Within r2SCAN, Al₄NPAs₂ (No. 38) is found to have a length of lattice vector a of 3.747 angstrom, a lattice parameter b of 7.518 angstrom, a c-axis length of 10.56 angstrom, a density of 3.379 g/cm^3, a mean NN distance of 2.172 angstrom and a mean nearest-neighbour (NN) separation for aluminum of 2.101 angstrom.
Within HSE06, wurtzite boron monophosphide (+2.25% (11-20) biaxial strain) is found to have a length of lattice vector a of 3.234 angstrom, a c-axis length of 5.396 angstrom, a density of 2.878 g/cm^3, a mean NN distance of 1.969 angstrom, a shortest P–neighbor distance in the first coordination shell of 1.969 angstrom and a maximum distance from P to its first-shell neighbors of 2.017 angstrom. In the lab, unstrained BP (sphalerite, F-43m) shows a density of 2.9 g/cm³ (low-temperature form).
ZrSn₃S₇Se (No. 156) was studied in r2SCAN+rVV10, where its length of lattice vector a equals 3.685 angstrom, its c-axis length equals 23.87 angstrom, its density equals 4.441 g/cm^3 and its mean NN distance equals 2.584 angstrom.
Rh3Ag2Sb (P-3m1) was studied in r2SCAN, where its length of lattice vector a equals 4.469 angstrom, its c-axis length equals 5.479 angstrom, its density equals 11.32 g/cm^3, its mean NN distance equals 2.694 angstrom, its shortest Ag–neighbor distance in the first coordination shell equals 2.692 angstrom and its maximum distance from Ag to its first-shell neighbors equals 3.246 angstrom.
Within r2SCAN, TiNbMo₆ (No. 123) is found to have a length of lattice vector a of 4.477 angstrom, a c-axis length of 6.320 angstrom, a density of 9.391 g/cm^3 and a mean NN distance of 2.739 angstrom.
TaW (No. 67) was studied in r2SCAN, where its length of lattice vector a equals 3.221 angstrom, its lattice parameter b equals 4.613 angstrom, its c-axis length equals 9.065 angstrom, its density equals 17.99 g/cm^3 and its mean NN distance equals 2.737 angstrom.
Within PBEsol, RhAu (No. 70) is found to have a length of lattice vector a of 5.545 angstrom, a lattice parameter b of 5.558 angstrom, a c-axis length of 7.924 angstrom, a density of 16.31 g/cm^3, a mean NN distance of 2.773 angstrom and a mean Rh–neighbor distance (12 nearest neighbors) of 2.784 angstrom.
Within r2SCAN+D3(BJ), Bi₃SbSe₂Te₄ (No. 160) (-1.5% axial strain in the [1-100] direction) is found to have a length of lattice vector a of 4.241 angstrom, a c-axis length of 61.20 angstrom, a density of 7.335 g/cm^3, a mean NN distance of 2.987 angstrom, a shortest Bi–neighbor distance in the first coordination shell of 2.869 angstrom and a maximum distance from Bi to its first-shell neighbors of 3.261 angstrom.
Within r2SCAN, In₄As₂NP (No. 8) (under 1 GPa) is found to have a length of lattice vector a of 15.00 angstrom, a lattice parameter b of 4.071 angstrom, a c-axis length of 7.031 angstrom, a density of 5.707 g/cm^3, a mean NN distance of 2.383 angstrom and a shortest In–neighbor distance in the first coordination shell of 2.220 angstrom.
MoVS₂Se₂ (No. 156) (under 2 GPa) was studied in r2SCAN+D3(BJ), where its length of lattice vector a equals 3.219 angstrom, its c-axis length equals 12.17 angstrom, its density equals 5.610 g/cm^3, its mean NN distance equals 2.411 angstrom, its shortest Se–neighbor distance in the first coordination shell equals 2.474 angstrom and its maximum distance from Se to its first-shell neighbors equals 2.513 angstrom.
VW (No. 65) was studied in r2SCAN, where its length of lattice vector a equals 3.087 angstrom, its lattice parameter b equals 4.434 angstrom, its c-axis length equals 4.264 angstrom, its density equals 13.36 g/cm^3, its mean NN distance equals 2.632 angstrom and its minimum distance from W to any other atom equals 2.632 angstrom.
Ga₃AlBAs₅ (No. 44) was studied in r2SCAN, where its length of lattice vector a equals 3.864 angstrom, its lattice parameter b equals 3.874 angstrom, its c-axis length equals 27.90 angstrom, its density equals 4.943 g/cm^3 and its mean NN distance equals 2.366 angstrom.
fluorite-type strontium dichloride (No. 225) was studied in HSE06+D3, where its length of lattice vector a equals 6.971 angstrom, its density equals 3.108 g/cm^3, its mean NN distance equals 3.019 angstrom, its shortest Cl–neighbor distance in the first coordination shell equals 3.019 angstrom and its maximum distance from Cl to its first-shell neighbors equals 3.019 angstrom. Experiment gives it a = 6.99 Å (CaF2 type) and a density of 3.052 g/cm³ (fluorite, 300 K, X-ray).
Mg₃SSe₂ (No. 71) (-2% (001) biaxial strain) was studied in r2SCAN, where its length of lattice vector a equals 3.721 angstrom, its lattice parameter b equals 5.272 angstrom, its c-axis length equals 11.54 angstrom, its density equals 3.857 g/cm^3, its mean NN distance equals 2.621 angstrom and its shortest Se–neighbor distance in the first coordination shell equals 2.638 angstrom.
Within HSE06, AcGaF₆ (No. 166) (under 8 GPa) is found to have a length of lattice vector a of 6.997 angstrom, a c-axis length of 6.830 angstrom, a density of 7.065 g/cm^3, a mean NN distance of 1.954 angstrom, a shortest Ga–neighbor distance in the first coordination shell of 1.864 angstrom and a maximum distance from Ga to its first-shell neighbors of 1.864 angstrom.
Within r2SCAN, CaPbCdO₂Cl₂ (No. 8) is found to have a length of lattice vector a of 12.49 angstrom, a lattice parameter b of 3.827 angstrom, a c-axis length of 7.248 angstrom, a density of 5.268 g/cm^3, a mean NN distance of 2.363 angstrom and a conventional-cell β of 122.7 degrees.